DFT results

With r²SCAN, we obtain for a (11-20) slab of Cu2Ni3Ru [P3m1] (thickness t = 7.6 Å) a net magnetic moment μ of 0.53 Bohr magnetons per atom. With GGA-PBEsol, we obtain for a (0001) slab of Pt3MnSb8 [R-3] (thickness t = 3.7 Å) (remark: not the ground state) a net magnetic moment μ of 0.26 Bohr magnetons per atom. Calculations on MnIn3Zn2S8 [R-3m] with r²SCAN yield a net magnetic moment μ of 0.29 Bohr magnetons per atom. With r²SCAN, we obtain for a (100) slab of Ni3PdCo3 [I4mm] (thickness t = 6.3 Å) a net magnetic moment μ of 1.21 Bohr magnetons per atom. With PBEsol+SOC, we obtain for the (11-20) surface of β-USi2 [P6/mmm] (8.0 Å film) (remark: doubtful: differences from other cells or methods may come from unequal k-meshes, smearings or other settings) a net magnetic moment μ of 0.45 Bohr magnetons per atom. Calculations on a (100) slab of V2ZrB2 [I4/mmm] (thickness t = 5.1 Å) with PBEsol+SOC yield a net magnetic moment μ of 0.24 Bohr magnetons per atom. Calculations on a (11-20)-oriented film of AgNiPt2 (≈8 Å thick, Ag → Zn substitution at the outermost Ag sites) with r²SCAN yield a net magnetic moment μ of 0.38 Bohr magnetons per atom. With HISS, we obtain for NpS2 [P4/nmm] a net magnetic moment μ of 1.30 Bohr magnetons per atom. With LDA, we obtain for a (0001) slab of hcp Co [P63/mmc] (thickness t = 13.9 Å) a net magnetic moment μ of 1.57 Bohr magnetons per atom. With GGA-PBEsol, we obtain for a (010) slab of MoLaO4 [C2/c] (thickness t = 17.2 Å) a net magnetic moment μ of 0.17 Bohr magnetons per atom. Calculations on a 2D sheet of MnSbTe [P3m1] (N = 2 layers) with LDA yield a net magnetic moment μ of 0.91 Bohr magnetons per atom. Calculations on the (11-20) surface of PdCo2NiGe2 [P3m1] (6.0 Å film) with HISS yield a net magnetic moment μ of 0.60 Bohr magnetons per atom. With HSE, we obtain for a (10-10) slab of NiCo5 [P-62m] (thickness t = 7.4 Å) (remark: doubtful: the run may have ended in a false, metastable or unconverged electronic or spin state) a net magnetic moment μ of 1.81 Bohr magnetons per atom. Calculations on Fe7Mn [I4/mmm] with vdW-DF2 yield a net magnetic moment μ of 1.99 Bohr magnetons per atom. With r²SCAN, we obtain for a (110) slab of AlIrFeNb [F-43m] (thickness t = 4.3 Å) a net magnetic moment μ of 0.34 Bohr magnetons per atom. With TM, we obtain for Ti2MoWCo6Pt6 [I-42m] a net magnetic moment μ of 0.43 Bohr magnetons per atom. Calculations on a (010)-oriented film of Cr2O3 (≈8 Å thick, Cr → Al substitution at the outermost Cr sites) with HSE yield a net magnetic moment μ of 0.60 Bohr magnetons per atom. With GGA-PBEsol, we obtain for the (001) surface of Ir2Ni8Zn [C2/m] (10.9 Å film) a net magnetic moment μ of 0.48 Bohr magnetons per atom. With LDA, we obtain for a (100) slab of Pt2MnZr [I4/mmm] (thickness t = 8.0 Å) a net magnetic moment μ of 0.98 Bohr magnetons per atom. With HISS, we obtain for CrFrSe2 [R-3m] a net magnetic moment μ of 0.75 Bohr magnetons per atom. Calculations on UPdGa [P-62m] with LDA yield a net magnetic moment μ of 0.67 Bohr magnetons per atom. With mTASK, we obtain for Ni5Co3Nb4 [Amm2] a net magnetic moment μ of 0.93 Bohr magnetons per atom. Calculations on La2MnReIn10 [I4/mmm] with GGA-PBEsol yield a net magnetic moment μ of 0.22 Bohr magnetons per atom. Calculations on a (11-20) slab of hematite (Fe2O3) (thickness t = 9.4 Å) with HSE yield a net magnetic moment μ of 1.80 Bohr magnetons per atom. Calculations on a (10-10) slab of PbNiF6 [R-3] (thickness t = 4.5 Å) with r²SCAN yield a net magnetic moment μ of 0.25 Bohr magnetons per atom. Calculations on CrCuCoS4 [P222] with LDA yield a net magnetic moment μ of 0.18 Bohr magnetons per atom. With HSE, we obtain for a (110) slab of CuFeHf2 [P4/mmm] (thickness t = 6.6 Å) a net magnetic moment μ of 0.12 Bohr magnetons per atom. With TASK, we obtain for the (101) surface of MoFe4 [I4/mmm] (8.4 Å film) (remark: doubtful) a net magnetic moment μ of 2.19 Bohr magnetons per atom. With r²SCAN, we obtain for a (11-20) slab of O3-type CoNaO2 (thickness t = 8.7 Å) (remark: doubtful: the run may have ended in a false, metastable or unconverged electronic or spin state) a net magnetic moment μ of 0.67 Bohr magnetons per atom. Calculations on a (010)-oriented film of CuPt6Co5 (t_film ≈ 11 Å, surface ∥ parent {110}_tet, Fe replacing the outermost Co) with r²SCAN yield a net magnetic moment μ of 1.26 Bohr magnetons per atom. With HSE12s, we obtain for a (110) slab of FeCo [Pm-3m] (thickness t = 5.9 Å) a net magnetic moment μ of 2.50 Bohr magnetons per atom. Calculations on Fe2Pt3 [Fdd2] with LDA yield a net magnetic moment μ of 1.43 Bohr magnetons per atom.